Calculated properties

Task: estimate the PET-OMAD-S (machine-learned potential) result for Nb8In (I4/mmm).
Answer: c44 26.42 GPa, Poisson's ratio νH in the Hill approximation 0.417, longitudinal acoustic velocity (polycrystalline average) 4.472 km/s, vt (polycrystal) 1.687 km/s and θD from the mean sound velocity 217.4 K